Relaxed structures from a DFT study of the reaction O-H* + Si3H8 → O-SiH2(SiH3)* + SiH4 (first ligand exchange) on hydroxylated monoclinic HfO2(-111), with 2.3 terminal OH and 2.3 bridging OH per nm²

They can include metastable forms, forms that only their symmetry keeps from distorting, and reference structures, such as a clean host or a free molecule. Many lattices were held, and may come from another functional. Learned potentials proposed many of the starting structures, and made any amorphous part.

A slab (20 H, 36 Hf, 78 O and 3 Si atoms), relaxed in r2SCAN+rVV10 with the first 45 atoms held:
137
Lattice="11.8704 0 0 -4.9449 11.0328 0 0 0 27.5" pbc="T T F"
H 5.751 0.775 6.004
H 0.148 4.439 6
H 6.411 8.122 6.001
O 6.536 0.742 6.556
O 0.933 4.409 6.553
O 7.196 8.091 6.554
H 7.313 2.317 6.789
H 1.708 5.995 6.787
H -3.897 9.674 6.787
O 7.827 3.063 7.194
O 2.221 6.74 7.193
O -3.384 10.418 7.194
O 10.59 0.437 7.717
O 4.985 4.115 7.717
O -0.62 7.793 7.717
O 4.18 0.523 7.891
O -1.425 4.201 7.891
O 4.84 7.878 7.891
O 1.743 1.992 8.309
Hf 9.5 2.307 8.263
O 8.008 5.67 8.308
Hf 3.895 5.984 8.263
O 2.403 9.348 8.307
Hf -1.71 9.662 8.263
Hf 6.26 0.164 8.485
O 8.253 0.694 8.528
Hf 3.756 2.563 8.468
Hf 0.655 3.841 8.484
O 2.648 4.372 8.528
Hf -1.849 6.241 8.467
Hf 6.92 7.519 8.484
O -2.957 8.05 8.527
Hf 4.416 9.918 8.467
Hf 0.508 0.409 8.787
Hf 6.774 4.087 8.787
Hf 1.168 7.764 8.787
O 5.817 2.115 9.188
O 0.213 5.793 9.187
O 6.478 9.47 9.187
O -0.555 2.245 9.378
O 5.71 5.923 9.378
O 0.105 9.6 9.378
O 8.502 3.201 9.728
O 2.897 6.879 9.728
O -2.708 10.556 9.728
O 3.7 2.767 10.434
O -1.905 6.446 10.434
O 4.359 10.122 10.436
O 6.613 0.149 10.785
O 1.007 3.827 10.781
O 7.27 7.511 10.785
O 0.208 0.298 10.939
O 6.471 3.977 10.937
O 0.866 7.653 10.936
Hf 5.493 1.979 11.293
Hf -0.114 5.657 11.292
Hf 6.147 9.337 11.298
Hf -0.268 2.279 11.541
Hf 5.994 5.96 11.549
Hf 0.391 9.634 11.542
O 4.224 0.414 11.612
O -1.381 4.091 11.61
O 4.883 7.768 11.613
O 9.626 1.683 11.678
Hf 8.51 3.495 11.749
O 4.019 5.36 11.676
O -1.589 9.04 11.675
Hf 2.906 7.171 11.753
Hf -2.698 10.852 11.752
Hf 8.364 0.115 11.989
Hf 2.755 3.795 11.982
Hf -2.852 7.474 11.981
O 8.03 5.478 12.342
O 1.77 1.798 12.351
O 2.423 9.149 12.353
O 7.238 1.95 12.503
O 1.631 5.626 12.502
O -3.977 9.305 12.515
O 4.548 3.007 12.84
O -1.058 6.687 12.838
O 5.205 10.351 12.85
O -0.269 2.548 13.57
O 5.981 6.223 13.583
O 0.369 9.89 13.574
O 8.801 3.533 13.909
O 3.198 7.194 13.923
O -2.405 10.884 13.917
O 2.428 3.661 14.081
O -3.181 7.338 14.078
O 3.079 11.016 14.081
Hf 1.469 1.688 14.503
Hf 7.734 5.36 14.492
Hf 2.118 9.037 14.5
O 5.59 1.393 14.74
O -0.01 5.074 14.73
Hf 7.587 1.932 14.79
Hf 4.492 3.213 14.805
Hf 1.985 5.606 14.795
Hf -1.114 6.889 14.802
O 6.249 8.752 14.786
Hf -3.627 9.289 14.781
Hf 5.139 10.572 14.831
O 0.245 0.098 14.969
Hf -1.263 3.476 15.026
O 6.506 3.77 14.991
O 0.896 7.449 14.998
Hf -0.603 10.827 15.039
Hf 4.997 7.146 15.07
O 9.656 1.588 15.378
O 4.057 5.243 15.413
O -1.568 8.924 15.409
O 3.897 9.018 15.543
O 3.263 1.668 15.568
O -2.338 5.341 15.561
O 0.41 2.713 16.099
O 6.725 6.367 16.073
O 1.072 10.069 16.093
H 0.928 3.467 16.496
H 7.24 7.115 16.474
H 1.596 10.822 16.487
O 7.314 1.319 16.718
O 1.694 5.015 16.725
O 7.964 8.702 16.752
H 5.541 10.707 17.04
H -3.066 8.607 17.215
H 8.111 1.271 17.256
H 2.491 4.974 17.261
H 4.78 7.476 17.5
H 1.865 0.315 17.563
Si 5.891 10.318 18.433
Si 5.396 8.05 18.736
Si -3.78 11.006 18.823
H 6.585 7.239 19.074
H 9.88 0.09 19.248
H -3.032 9.922 19.51
H 1.167 1.167 19.706
H 4.366 7.88 19.793

A slab (20 H, 36 Hf, 78 O and 3 Si atoms), relaxed in r2SCAN+rVV10 with the first 45 atoms held:
137
Lattice="11.8704 0 0 -4.9449 11.0328 0 0 0 27.5" pbc="T T F"
H 5.751 0.775 6.004
H 0.148 4.439 6
H 6.411 8.122 6.001
O 6.536 0.742 6.556
O 0.933 4.409 6.553
O 7.196 8.091 6.554
H 7.313 2.317 6.789
H 1.708 5.995 6.787
H -3.897 9.674 6.787
O 7.827 3.063 7.194
O 2.221 6.74 7.193
O -3.384 10.418 7.194
O 10.59 0.437 7.717
O 4.985 4.115 7.717
O -0.62 7.793 7.717
O 4.18 0.523 7.891
O -1.425 4.201 7.891
O 4.84 7.878 7.891
O 1.743 1.992 8.309
Hf 9.5 2.307 8.263
O 8.008 5.67 8.308
Hf 3.895 5.984 8.263
O 2.403 9.348 8.307
Hf -1.71 9.662 8.263
Hf 6.26 0.164 8.485
O 8.253 0.694 8.528
Hf 3.756 2.563 8.468
Hf 0.655 3.841 8.484
O 2.648 4.372 8.528
Hf -1.849 6.241 8.467
Hf 6.92 7.519 8.484
O -2.957 8.05 8.527
Hf 4.416 9.918 8.467
Hf 0.508 0.409 8.787
Hf 6.774 4.087 8.787
Hf 1.168 7.764 8.787
O 5.817 2.115 9.188
O 0.213 5.793 9.187
O 6.478 9.47 9.187
O -0.555 2.245 9.378
O 5.71 5.923 9.378
O 0.105 9.6 9.378
O 8.502 3.201 9.728
O 2.897 6.879 9.728
O -2.708 10.556 9.728
O 3.702 2.767 10.432
O -1.905 6.454 10.434
O 4.361 10.12 10.436
O 6.614 0.148 10.785
O 1.007 3.831 10.779
O 7.273 7.512 10.792
O 0.207 0.295 10.94
O 6.472 3.977 10.938
O 0.864 7.655 10.938
Hf 5.495 1.978 11.291
Hf -0.115 5.659 11.291
Hf 6.149 9.338 11.3
Hf -0.268 2.281 11.537
O 4.224 0.413 11.605
O -1.383 4.091 11.597
Hf 5.995 5.96 11.553
O 4.885 7.767 11.616
Hf 0.39 9.637 11.553
O 9.628 1.679 11.679
Hf 8.512 3.489 11.746
O 4.021 5.363 11.677
O -1.59 9.039 11.683
Hf 2.906 7.174 11.751
Hf -2.695 10.852 11.751
Hf 8.364 0.113 11.989
Hf 2.756 3.8 11.975
Hf -2.852 7.473 11.989
O 1.77 1.8 12.339
O 8.036 5.474 12.34
O 2.425 9.15 12.351
O 7.236 1.948 12.503
O 1.63 5.633 12.5
O -3.973 9.309 12.527
O 4.551 3.006 12.834
O -1.068 6.676 12.842
O 5.2 10.339 12.852
O -0.271 2.567 13.56
O 5.99 6.216 13.591
O 0.375 9.901 13.585
O 8.806 3.524 13.906
O 3.208 7.196 13.923
O -2.388 10.897 13.923
O 2.428 3.669 14.063
O -3.2 7.33 14.095
O 3.084 11.021 14.079
Hf 1.47 1.701 14.482
Hf 7.745 5.345 14.476
Hf 2.119 9.039 14.497
O -0.003 5.07 14.744
O 5.589 1.392 14.763
Hf 7.587 1.927 14.797
Hf 4.496 3.221 14.795
Hf 1.988 5.606 14.793
Hf -1.113 6.885 14.806
O 6.259 8.744 14.808
Hf -3.599 9.305 14.775
Hf 5.143 10.581 14.831
O 0.243 0.111 14.896
Hf -1.258 3.475 15.031
O 6.512 3.766 14.989
O 0.903 7.444 14.992
Hf 4.99 7.152 15.068
Hf -0.603 10.829 15.077
O -1.564 8.893 15.345
O 9.661 1.583 15.392
O 4.066 5.235 15.394
O 3.903 9.027 15.541
O 3.253 1.698 15.555
O -2.34 5.33 15.563
O 0.417 2.708 16.089
O 6.744 6.346 16.094
O 1.106 10.056 16.086
H 0.939 3.458 16.487
H 7.313 7.008 16.519
H 1.621 10.808 16.491
O 7.321 1.318 16.728
O 1.719 5 16.723
O -3.893 9.103 16.811
H 5.787 10.518 17.056
H 2.524 4.957 17.248
H 8.125 1.271 17.254
H 4.456 7.108 17.304
H -1.275 10.647 17.252
Si 6.707 9.508 17.715
H 2.061 1.221 18.095
H 4.47 1.711 18.184
Si 3.419 0.676 18.279
Si 5.207 7.817 18.395
H 7.118 10.185 18.975
H 5.844 6.735 19.185
H 4.149 8.473 19.206
H -1.416 10.996 19.574

A slab (20 H, 36 Hf, 78 O and 3 Si atoms), relaxed in r2SCAN+rVV10 with the first 45 atoms held:
137
Lattice="11.8704 0 0 -4.9449 11.0328 0 0 0 27.5" pbc="T T F"
H 5.751 0.775 6.004
H 0.148 4.439 6
H 6.411 8.122 6.001
O 6.536 0.742 6.556
O 0.933 4.409 6.553
O 7.196 8.091 6.554
H 7.313 2.317 6.789
H 1.708 5.995 6.787
H -3.897 9.674 6.787
O 7.827 3.063 7.194
O 2.221 6.74 7.193
O -3.384 10.418 7.194
O 10.59 0.437 7.717
O 4.985 4.115 7.717
O -0.62 7.793 7.717
O 4.18 0.523 7.891
O -1.425 4.201 7.891
O 4.84 7.878 7.891
O 1.743 1.992 8.309
Hf 9.5 2.307 8.263
O 8.008 5.67 8.308
Hf 3.895 5.984 8.263
O 2.403 9.348 8.307
Hf -1.71 9.662 8.263
Hf 6.26 0.164 8.485
O 8.253 0.694 8.528
Hf 3.756 2.563 8.468
Hf 0.655 3.841 8.484
O 2.648 4.372 8.528
Hf -1.849 6.241 8.467
Hf 6.92 7.519 8.484
O -2.957 8.05 8.527
Hf 4.416 9.918 8.467
Hf 0.508 0.409 8.787
Hf 6.774 4.087 8.787
Hf 1.168 7.764 8.787
O 5.817 2.115 9.188
O 0.213 5.793 9.187
O 6.478 9.47 9.187
O -0.555 2.245 9.378
O 5.71 5.923 9.378
O 0.105 9.6 9.378
O 8.502 3.201 9.728
O 2.897 6.879 9.728
O -2.708 10.556 9.728
O 3.699 2.766 10.437
O -1.905 6.445 10.434
O 4.36 10.123 10.435
O 6.61 0.153 10.785
O 1.007 3.828 10.786
O 7.272 7.506 10.782
O 0.205 0.298 10.937
O 6.472 3.975 10.939
O 0.866 7.655 10.939
Hf 5.487 1.981 11.298
Hf -0.113 5.656 11.293
Hf 6.152 9.335 11.293
Hf -0.27 2.279 11.539
Hf 5.997 5.957 11.542
O 4.223 0.412 11.615
O -1.382 4.091 11.612
O 4.885 7.769 11.613
Hf 0.39 9.636 11.551
O 9.621 1.683 11.674
O 4.02 5.361 11.679
O -1.586 9.038 11.679
Hf 8.51 3.494 11.752
Hf 2.905 7.174 11.75
Hf -2.698 10.848 11.753
Hf 8.357 0.118 11.984
Hf 2.759 3.794 11.989
Hf -2.851 7.472 11.983
O 8.035 5.474 12.348
O 2.427 9.156 12.347
O 1.763 1.794 12.351
O 7.232 1.948 12.513
O 1.632 5.629 12.503
O -3.974 9.305 12.503
O -1.058 6.683 12.839
O 5.208 10.364 12.841
O 4.546 2.997 12.851
O -0.289 2.533 13.572
O 5.993 6.224 13.57
O 0.38 9.897 13.586
O 8.804 3.527 13.916
O 3.194 7.211 13.913
O -2.408 10.878 13.926
O 2.42 3.662 14.08
O -3.182 7.333 14.079
O 3.085 11.016 14.083
Hf 1.454 1.683 14.495
Hf 7.734 5.365 14.501
Hf 2.128 9.039 14.5
O -0.013 5.068 14.737
O 6.257 8.753 14.738
O 5.585 1.397 14.792
Hf 7.581 1.933 14.79
Hf 4.482 3.224 14.829
Hf 1.982 5.61 14.791
Hf -1.114 6.886 14.804
Hf -3.619 9.283 14.795
Hf 5.152 10.568 14.805
O 0.238 0.094 15.002
Hf -1.265 3.471 15.035
O 6.509 3.778 14.966
Hf 5.003 7.154 15.027
O 0.901 7.446 14.997
Hf -0.609 10.821 15.069
O 9.651 1.57 15.407
O 4.051 5.264 15.385
O -1.547 8.908 15.389
O 3.235 1.674 15.549
O -2.345 5.338 15.571
O 3.927 9.019 15.565
O 0.412 2.715 16.091
O 6.677 6.392 16.093
O 1.115 10.053 16.085
H 0.933 3.471 16.483
H 7.195 7.141 16.493
H 1.621 10.799 16.497
O 1.708 4.991 16.718
O -3.896 8.697 16.728
O 7.323 1.368 16.752
H 5.072 3.256 17.044
H 8.168 1.287 17.207
H 2.501 4.953 17.262
H -3.091 8.638 17.253
H -0.999 10.812 17.367
H 1.969 1.052 17.966
Si 3.388 0.812 18.303
Si 4.723 2.73 18.395
H 7.786 3.269 19.038
H 3.885 3.801 19.01
H 3.469 0.14 19.629
H 7.105 1.007 19.613
Si 6.701 2.431 19.602
H 6.458 2.855 21.007

A slab (20 H, 36 Hf, 78 O and 3 Si atoms), relaxed in r2SCAN+rVV10 with the first 45 atoms held:
137
Lattice="11.8704 0 0 -4.9449 11.0328 0 0 0 27.5" pbc="T T F"
H 5.751 0.775 6.004
H 0.148 4.439 6
H 6.411 8.122 6.001
O 6.536 0.742 6.556
O 0.933 4.409 6.553
O 7.196 8.091 6.554
H 7.313 2.317 6.789
H 1.708 5.995 6.787
H -3.897 9.674 6.787
O 7.827 3.063 7.194
O 2.221 6.74 7.193
O -3.384 10.418 7.194
O 10.59 0.437 7.717
O 4.985 4.115 7.717
O -0.62 7.793 7.717
O 4.18 0.523 7.891
O -1.425 4.201 7.891
O 4.84 7.878 7.891
O 1.743 1.992 8.309
Hf 9.5 2.307 8.263
O 8.008 5.67 8.308
Hf 3.895 5.984 8.263
O 2.403 9.348 8.307
Hf -1.71 9.662 8.263
Hf 6.26 0.164 8.485
O 8.253 0.694 8.528
Hf 3.756 2.563 8.468
Hf 0.655 3.841 8.484
O 2.648 4.372 8.528
Hf -1.849 6.241 8.467
Hf 6.92 7.519 8.484
O -2.957 8.05 8.527
Hf 4.416 9.918 8.467
Hf 0.508 0.409 8.787
Hf 6.774 4.087 8.787
Hf 1.168 7.764 8.787
O 5.817 2.115 9.188
O 0.213 5.793 9.187
O 6.478 9.47 9.187
O -0.555 2.245 9.378
O 5.71 5.923 9.378
O 0.105 9.6 9.378
O 8.502 3.201 9.728
O 2.897 6.879 9.728
O -2.708 10.556 9.728
O 3.699 2.768 10.436
O -1.903 6.443 10.435
O 4.359 10.122 10.435
O 6.61 0.151 10.783
O 1.008 3.829 10.787
O 7.271 7.508 10.784
O 0.205 0.297 10.937
O 6.47 3.977 10.94
O 0.867 7.653 10.938
Hf 5.488 1.981 11.297
Hf -0.112 5.656 11.294
Hf 6.15 9.334 11.293
Hf -0.268 2.278 11.542
Hf 0.391 9.634 11.542
O 4.223 0.412 11.615
O -1.379 4.09 11.616
Hf 5.995 5.959 11.552
O 4.883 7.769 11.612
O 9.623 1.683 11.672
Hf 8.511 3.493 11.749
O 4.019 5.362 11.684
O -1.588 9.038 11.674
Hf 2.908 7.175 11.753
Hf -2.7 10.85 11.751
Hf 8.358 0.119 11.983
Hf 2.758 3.791 11.992
Hf -2.85 7.473 11.981
O 8.036 5.476 12.343
O 1.765 1.794 12.351
O 2.425 9.154 12.351
O 7.235 1.95 12.503
O 1.635 5.629 12.509
O -3.977 9.304 12.508
O 4.542 2.997 12.849
O -1.055 6.687 12.84
O 5.208 10.364 12.842
O -0.285 2.525 13.574
O 5.993 6.231 13.581
O 0.377 9.889 13.574
O 8.803 3.526 13.912
O 3.196 7.22 13.927
O -2.417 10.876 13.914
O 2.413 3.645 14.086
O -3.175 7.336 14.077
O 3.08 11.019 14.077
Hf 1.462 1.679 14.506
Hf 7.737 5.362 14.488
Hf 2.123 9.045 14.506
O 5.591 1.392 14.748
O -0.012 5.071 14.73
Hf 7.583 1.933 14.792
Hf 4.482 3.206 14.826
Hf 1.985 5.608 14.785
Hf -1.112 6.888 14.805
O 6.248 8.751 14.753
Hf -3.626 9.283 14.789
Hf 5.147 10.575 14.806
O 0.238 0.091 15.009
Hf -1.262 3.471 15.031
O 6.506 3.776 14.976
O 0.9 7.45 15
Hf -0.608 10.824 15.034
Hf 4.994 7.158 15.061
O 4.056 5.239 15.342
O 9.653 1.573 15.404
O -1.559 8.926 15.405
O 3.25 1.642 15.567
O -2.34 5.338 15.564
O 3.915 9.042 15.563
O 0.412 2.716 16.092
O 6.723 6.385 16.08
O 1.071 10.073 16.096
H 0.932 3.47 16.485
H 7.244 7.153 16.458
H 1.586 10.826 16.495
O 7.297 1.355 16.731
O 1.704 5.011 16.716
O 7.959 8.665 16.724
H 4.788 3.337 17.247
H -3.104 8.616 17.246
H 8.101 1.307 17.257
H 2.484 4.96 17.275
H 4.453 7.075 17.322
H 7.05 4.09 17.792
Si 5.635 4.119 18.201
Si 4.892 6.315 18.542
H 7.905 7.1 19.174
H 3.657 6.305 19.377
H 5.481 3.425 19.508
H 6.391 8.979 19.496
Si 6.567 7.517 19.655
H 6.457 7.166 21.095

A slab (20 H, 36 Hf, 78 O and 3 Si atoms), relaxed in r2SCAN+rVV10 with the first 45 atoms held:
137
Lattice="11.8704 0 0 -4.9449 11.0328 0 0 0 27.5" pbc="T T F"
H 5.751 0.775 6.004
H 0.148 4.439 6
H 6.411 8.122 6.001
O 6.536 0.742 6.556
O 0.933 4.409 6.553
O 7.196 8.091 6.554
H 7.313 2.317 6.789
H 1.708 5.995 6.787
H -3.897 9.674 6.787
O 7.827 3.063 7.194
O 2.221 6.74 7.193
O -3.384 10.418 7.194
O 10.59 0.437 7.717
O 4.985 4.115 7.717
O -0.62 7.793 7.717
O 4.18 0.523 7.891
O -1.425 4.201 7.891
O 4.84 7.878 7.891
O 1.743 1.992 8.309
Hf 9.5 2.307 8.263
O 8.008 5.67 8.308
Hf 3.895 5.984 8.263
O 2.403 9.348 8.307
Hf -1.71 9.662 8.263
Hf 6.26 0.164 8.485
O 8.253 0.694 8.528
Hf 3.756 2.563 8.468
Hf 0.655 3.841 8.484
O 2.648 4.372 8.528
Hf -1.849 6.241 8.467
Hf 6.92 7.519 8.484
O -2.957 8.05 8.527
Hf 4.416 9.918 8.467
Hf 0.508 0.409 8.787
Hf 6.774 4.087 8.787
Hf 1.168 7.764 8.787
O 5.817 2.115 9.188
O 0.213 5.793 9.187
O 6.478 9.47 9.187
O -0.555 2.245 9.378
O 5.71 5.923 9.378
O 0.105 9.6 9.378
O 8.502 3.201 9.728
O 2.897 6.879 9.728
O -2.708 10.556 9.728
O 3.701 2.767 10.434
O -1.907 6.443 10.433
O 4.359 10.124 10.438
O 6.614 0.149 10.788
O 1.006 3.828 10.781
O 7.269 7.51 10.786
O 0.207 0.297 10.94
O 6.471 3.974 10.938
O 0.866 7.656 10.938
Hf 5.494 1.978 11.293
Hf -0.113 5.655 11.29
Hf 6.145 9.339 11.3
Hf -0.269 2.278 11.54
Hf 5.996 5.958 11.543
O 4.224 0.414 11.607
O -1.382 4.09 11.613
O 4.883 7.769 11.617
Hf 0.391 9.637 11.55
O 9.624 1.681 11.678
O 4.019 5.363 11.675
O -1.588 9.039 11.678
Hf -2.696 10.853 11.75
Hf 8.51 3.492 11.752
Hf 2.904 7.175 11.753
Hf 8.364 0.114 11.997
Hf 2.756 3.798 11.979
Hf -2.852 7.47 11.979
O 1.769 1.799 12.347
O 8.029 5.473 12.346
O 2.422 9.152 12.358
O 7.236 1.947 12.509
O 1.63 5.629 12.498
O -3.973 9.306 12.51
O 4.55 3.008 12.839
O -1.059 6.685 12.834
O 5.207 10.354 12.859
O -0.277 2.54 13.568
O 5.983 6.217 13.577
O 0.373 9.905 13.584
O 8.795 3.529 13.916
O 3.192 7.199 13.916
O -2.399 10.889 13.918
O 2.426 3.666 14.072
O -3.189 7.328 14.073
O 3.084 11.013 14.093
Hf 1.468 1.692 14.496
Hf 7.731 5.36 14.501
Hf 2.116 9.04 14.507
O -0.013 5.071 14.726
O 5.589 1.395 14.754
Hf 7.585 1.928 14.803
Hf 4.491 3.219 14.803
Hf 1.981 5.608 14.792
Hf -1.116 6.885 14.797
O 6.255 8.752 14.771
Hf -3.621 9.288 14.762
Hf 5.145 10.569 14.844
O 0.252 0.097 14.973
Hf -1.264 3.472 15.025
O 6.505 3.772 15.002
Hf 4.998 7.148 15.042
O 0.896 7.447 14.998
Hf -0.609 10.831 15.063
O 9.66 1.581 15.396
O 4.053 5.251 15.406
O -1.557 8.907 15.372
O 3.259 1.685 15.557
O -2.344 5.341 15.566
O 3.903 9.005 15.558
O 0.412 2.72 16.084
O 6.687 6.38 16.091
O 1.074 10.066 16.102
H 0.93 3.476 16.48
H 7.207 7.124 16.49
H 1.594 10.816 16.504
O 7.313 1.318 16.729
O 1.691 5 16.718
O -3.859 8.697 16.729
H -2.996 8.586 17.143
H 5.827 10.534 17.077
H 8.107 1.267 17.27
H 2.484 4.958 17.262
H -1.839 10.624 17.504
H 5.457 8.257 17.871
H 1.679 1.47 18.037
Si 5.734 9.654 18.282
Si 2.345 0.275 18.599
H 4.539 10.155 19.016
Si -4.177 9.856 19.543
H 3.346 0.691 19.613
H -3.58 8.508 19.73
H -4.507 10.389 20.895

A slab (20 H, 36 Hf, 78 O and 3 Si atoms), relaxed in r2SCAN+rVV10 with the first 45 atoms held:
137
Lattice="11.8704 0 0 -4.9449 11.0328 0 0 0 27.5" pbc="T T F"
H 5.751 0.775 6.004
H 0.148 4.439 6
H 6.411 8.122 6.001
O 6.536 0.742 6.556
O 0.933 4.409 6.553
O 7.196 8.091 6.554
H 7.313 2.317 6.789
H 1.708 5.995 6.787
H -3.897 9.674 6.787
O 7.827 3.063 7.194
O 2.221 6.74 7.193
O -3.384 10.418 7.194
O 10.59 0.437 7.717
O 4.985 4.115 7.717
O -0.62 7.793 7.717
O 4.18 0.523 7.891
O -1.425 4.201 7.891
O 4.84 7.878 7.891
O 1.743 1.992 8.309
Hf 9.5 2.307 8.263
O 8.008 5.67 8.308
Hf 3.895 5.984 8.263
O 2.403 9.348 8.307
Hf -1.71 9.662 8.263
Hf 6.26 0.164 8.485
O 8.253 0.694 8.528
Hf 3.756 2.563 8.468
Hf 0.655 3.841 8.484
O 2.648 4.372 8.528
Hf -1.849 6.241 8.467
Hf 6.92 7.519 8.484
O -2.957 8.05 8.527
Hf 4.416 9.918 8.467
Hf 0.508 0.409 8.787
Hf 6.774 4.087 8.787
Hf 1.168 7.764 8.787
O 5.817 2.116 9.188
O 0.213 5.793 9.187
O 6.478 9.47 9.187
O -0.556 2.245 9.378
O 5.71 5.923 9.378
O 0.104 9.6 9.378
O 8.502 3.201 9.728
O 2.897 6.879 9.728
O -2.708 10.556 9.728
O 3.698 2.766 10.437
O -1.905 6.445 10.434
O 4.36 10.123 10.435
O 6.61 0.153 10.785
O 1.007 3.827 10.785
O 7.272 7.506 10.782
O 0.205 0.297 10.937
O 6.472 3.975 10.939
O 0.866 7.654 10.939
Hf 5.487 1.981 11.298
Hf -0.113 5.656 11.293
Hf 6.152 9.334 11.292
Hf -0.271 2.279 11.539
Hf 5.997 5.957 11.542
O 4.223 0.412 11.615
O -1.382 4.09 11.611
O 4.884 7.769 11.612
Hf 0.39 9.636 11.551
O 9.62 1.683 11.673
O 4.02 5.361 11.679
Hf 2.905 7.174 11.75
O -1.586 9.038 11.678
Hf 8.51 3.494 11.752
Hf -2.698 10.848 11.753
Hf 8.357 0.117 11.983
Hf 2.759 3.794 11.989
Hf -2.851 7.472 11.983
O 8.034 5.474 12.348
O 2.427 9.156 12.347
O 1.762 1.794 12.351
O 7.232 1.948 12.513
O 1.632 5.629 12.503
O -3.974 9.305 12.503
O -1.058 6.683 12.839
O 5.208 10.364 12.841
O 4.545 2.997 12.851
O -0.29 2.533 13.572
O 5.992 6.224 13.57
O 0.38 9.897 13.586
O 8.803 3.527 13.915
O 3.194 7.211 13.912
O -2.408 10.878 13.926
O 2.419 3.662 14.08
O -3.182 7.333 14.079
O 3.085 11.016 14.082
Hf 1.454 1.683 14.495
Hf 7.734 5.365 14.501
Hf 2.128 9.039 14.499
O -0.014 5.068 14.736
O 6.256 8.753 14.737
O 5.585 1.397 14.791
Hf 7.581 1.933 14.789
Hf 4.481 3.224 14.83
Hf 1.981 5.61 14.791
Hf -1.114 6.886 14.804
Hf -3.62 9.283 14.794
Hf 5.152 10.568 14.805
O 0.238 0.094 15.002
Hf -1.266 3.471 15.035
O 6.509 3.778 14.964
Hf 5.003 7.154 15.027
O 0.9 7.446 14.997
Hf -0.609 10.821 15.069
O 9.65 1.57 15.406
O 4.051 5.264 15.385
O -1.548 8.908 15.39
O 3.234 1.673 15.549
O -2.345 5.338 15.571
O 3.927 9.019 15.565
O 0.411 2.715 16.091
O 6.677 6.392 16.093
O 1.115 10.053 16.084
H 0.933 3.471 16.482
H 7.195 7.142 16.493
H 1.621 10.798 16.496
O 1.706 4.992 16.718
O -3.897 8.697 16.728
O 7.322 1.368 16.751
H 5.077 3.256 17.035
H 8.167 1.286 17.206
H 2.499 4.954 17.261
H -3.092 8.637 17.252
H -0.985 10.812 17.367
H 1.98 1.043 17.973
Si 3.401 0.811 18.304
Si 4.728 2.735 18.387
H 7.79 3.296 19.006
H 3.887 3.806 18.996
H 3.492 0.14 19.63
H 7.125 1.036 19.61
Si 6.713 2.458 19.586
H 6.478 2.894 20.988

A slab (16 H, 36 Hf, 78 O and 2 Si atoms), relaxed in r2SCAN+rVV10 with the first 45 atoms held:
132
Lattice="11.8704 0 0 -4.9449 11.0328 0 0 0 27.5" pbc="T T F"
H 5.751 0.775 6.004
H 0.148 4.439 6
H 6.411 8.122 6.001
O 6.536 0.742 6.556
O 0.933 4.409 6.553
O 7.196 8.091 6.554
H 7.313 2.317 6.789
H 1.708 5.995 6.787
H -3.897 9.674 6.787
O 7.827 3.063 7.194
O 2.221 6.74 7.193
O -3.384 10.418 7.194
O 10.59 0.437 7.717
O 4.985 4.115 7.717
O -0.62 7.793 7.717
O 4.18 0.523 7.891
O -1.425 4.201 7.891
O 4.84 7.878 7.891
O 1.743 1.992 8.309
Hf 9.5 2.307 8.263
O 8.008 5.67 8.308
Hf 3.895 5.984 8.263
O 2.403 9.348 8.307
Hf -1.71 9.662 8.263
Hf 6.26 0.164 8.485
O 8.253 0.694 8.528
Hf 3.756 2.563 8.468
Hf 0.655 3.841 8.484
O 2.648 4.372 8.528
Hf -1.849 6.241 8.467
Hf 6.92 7.519 8.484
O -2.957 8.05 8.527
Hf 4.416 9.918 8.467
Hf 0.508 0.409 8.787
Hf 6.774 4.087 8.787
Hf 1.168 7.764 8.787
O 5.817 2.115 9.188
O 0.213 5.793 9.187
O 6.478 9.47 9.187
O -0.555 2.245 9.378
O 5.71 5.923 9.378
O 0.105 9.6 9.378
O 8.502 3.201 9.728
O 2.897 6.879 9.728
O -2.708 10.556 9.728
O 3.702 2.77 10.434
O -1.904 6.453 10.436
O 4.36 10.12 10.435
O 6.614 0.148 10.784
O 1.007 3.832 10.781
O 7.272 7.511 10.792
O 0.207 0.296 10.94
O 6.472 3.978 10.94
O 0.864 7.653 10.938
Hf 5.493 1.978 11.292
Hf -0.115 5.658 11.293
Hf 6.147 9.337 11.301
Hf -0.267 2.281 11.539
Hf 0.391 9.635 11.542
O 4.223 0.413 11.604
O -1.383 4.092 11.602
Hf 5.995 5.96 11.555
O 4.884 7.766 11.616
O 9.628 1.68 11.679
Hf 8.512 3.491 11.746
O 4.02 5.362 11.679
O -1.59 9.039 11.679
Hf -2.698 10.852 11.749
Hf 2.906 7.172 11.753
Hf 8.364 0.113 11.989
Hf 2.755 3.798 11.98
Hf -2.852 7.473 11.99
O 1.77 1.8 12.341
O 8.037 5.476 12.343
O 2.424 9.148 12.353
O 7.238 1.949 12.501
O 1.63 5.63 12.503
O -3.975 9.307 12.523
O 4.547 3.004 12.838
O -1.066 6.679 12.847
O 5.199 10.342 12.851
O -0.268 2.567 13.563
O 5.988 6.216 13.592
O 0.377 9.901 13.572
O 8.805 3.526 13.907
O 3.203 7.199 13.926
O -2.397 10.892 13.91
O 2.427 3.66 14.075
O -3.194 7.335 14.098
O 3.081 11.02 14.08
Hf 1.473 1.696 14.49
Hf 7.743 5.346 14.48
Hf 2.118 9.04 14.501
O 5.592 1.391 14.738
O -0.005 5.075 14.748
Hf 7.587 1.93 14.792
Hf 4.493 3.209 14.803
Hf 1.987 5.605 14.798
Hf -1.114 6.89 14.811
O 6.251 8.743 14.798
Hf -3.607 9.307 14.776
Hf 5.139 10.581 14.832
O 0.239 0.111 14.896
Hf -1.257 3.475 15.031
O 6.509 3.767 14.99
O 0.9 7.449 14.995
Hf -0.602 10.827 15.042
Hf 4.988 7.151 15.07
O 9.659 1.584 15.39
O 4.065 5.231 15.391
O -1.566 8.915 15.364
O 3.896 9.028 15.546
O 3.262 1.663 15.567
O -2.341 5.332 15.563
O 0.417 2.706 16.089
O 6.744 6.35 16.093
O 1.071 10.068 16.093
H 0.936 3.453 16.494
H 7.308 7.014 16.52
H 1.592 10.819 16.493
O 7.31 1.32 16.719
O 1.713 5.008 16.726
O -3.907 9.092 16.803
H 5.783 10.519 17.043
H 8.106 1.276 17.258
H 2.51 4.965 17.263
H 4.46 7.117 17.305
Si 6.704 9.517 17.713
Si 5.202 7.832 18.399
H 7.121 10.213 18.959
H 5.837 6.754 19.195
H 4.138 8.493 19.198
